Calculated properties

r²SCAN+rVV10 predicts that glassy Y0.4Al0.3Si0.3O1.65 (remark: a learned potential made the glass) has a dens. of 3.884 g/cm^3, a modulus of elasticity of 110 GPa, a mean number of nearest neighbours around a cation of 5.21, a mean bond length of 2.030 angstrom and a ΔE_form of -3.43 eV/atom.
a learned potential gives amorphous Al35Ta35La20Si10 oxide a dens. of 5.542 g/cm^3, a number density of atoms of 72.37 atoms/nm³ and a mean cation co-ordination number of 5.431.
r²SCAN+rVV10 gives glassy Sb24Se32Te44 (remark: a learned potential made the glass) a dens. of 5.516 g/cm^3, a modulus of elasticity of 19.8 GPa, a mean coordination number ⟨r⟩ of 2.44, a mean bond length of 2.742 angstrom and a ΔE_form of -0.0304 eV/atom.
r²SCAN+rVV10 predicts that glassy Ge15Se13Si15Te57 (remark: a learned potential made the glass) has a dens. of 4.707 g/cm^3, a modulus of elasticity of 17.3 GPa, a mean coordination number ⟨r⟩ of 2.62, a mean bond length of 2.556 angstrom and a ΔE_form of -0.0339 eV/atom.
r²SCAN+rVV10 gives glassy S18Si32Te50 (remark: a learned potential made the glass) a dens. of 3.856 g/cm^3, a modulus of elasticity of 15.5 GPa, a mean coordination number ⟨r⟩ of 2.66, a mean bond length of 2.439 angstrom and a ΔE_form of -0.151 eV/atom.
r²SCAN+rVV10 gives glassy Ge11Sn9Te80 (remark: a learned potential made the glass) a dens. of 5.660 g/cm^3, a modulus of elasticity of 21.1 GPa, a mean coordination number ⟨r⟩ of 2.65, a mean bond length of 2.828 angstrom and a ΔE_form of 0.0430 eV/atom.
r²SCAN+rVV10 gives glassy Si0.54La0.4Ti0.06O1.8 (remark: a learned potential made the glass) a dens. of 4.356 g/cm^3, a modulus of elasticity of 79.6 GPa, a mean number of nearest neighbours around a cation of 5.46, a mean bond length of 2.140 angstrom and a ΔE_form of -3.35 eV/atom.
a learned potential gives glassy Ga11S71Si18 a dens. of 2.011 g/cm^3, a number density of atoms of 34.12 atoms/nm³ and an average coordination of 2.625.
r²SCAN+rVV10 gives glassy SiAlBOxNy (Si:Al:B = 50:43:7, O:N = 88:12) (remark: a learned potential made the glass) a dens. of 2.620 g/cm^3, a modulus of elasticity of 107 GPa, a mean number of nearest neighbours around a cation of 4.10, a mean bond length of 1.709 angstrom and a ΔE_form of -2.74 eV/atom.
r²SCAN+rVV10 gives glassy Ta0.78Nb0.17Al0.05O2.45 (remark: a learned potential made the glass) a dens. of 6.713 g/cm^3, a modulus of elasticity of 86.6 GPa, a mean number of nearest neighbours around a cation of 5.48, a mean bond length of 1.943 angstrom and a ΔE_form of -3.00 eV/atom.
r²SCAN+rVV10 predicts that glassy Zr0.5La0.25Ti0.25O1.875 (remark: a learned potential made the glass) has a dens. of 5.432 g/cm^3, a modulus of elasticity of 122 GPa, a mean number of nearest neighbours around a cation of 6.54, a mean bond length of 2.209 angstrom and a ΔE_form of -3.64 eV/atom.
r2SCAN predicts that melt-quenched amorphous B23Co77 (remark: a learned potential made the glass) has a dens. of 8.304 g/cm^3, a mean coordination number ⟨r⟩ of 12.1, a mean bond length of 2.383 angstrom and a ΔE_form of 0.0210 eV/atom.